{"compound": "orthorhombic HgSe", "space_group": "Pmn2_1", "experimental value": "HgSe (tiemannite, F-43m): density 8.239 g/cm³ (X-ray)", "method": "GGA-PBEsol", "lattice constant a [Å]": 11.83, "lattice constant b [Å]": 4.128, "lattice constant c [Å]": 6.556, "density [g/cm³]": 8.699, "mean distance to the nearest neighbour [Å]": 2.588, "shortest distance between two atoms [Å]": 2.576}
{"compound": "tetragonal Ca2Pt5P2", "space_group": "P4/mmm", "system": "hafnium incorporated on the calcium sublattice (Hf_Ca) (16-fold site), 1 in 8", "method": "r²SCAN", "lattice constant a [Å]": 4.152, "lattice constant c [Å]": 8.638, "mean distance from the doped site to its 16 nearest neighbours [Å]": 3.070, "change in volume per atom [%]": -0.246}